compound; space group; method; V/N [Å^3/atom]
Ca2BiO2(PO4); Cmc2_1, no. 36; r²SCAN; 14.1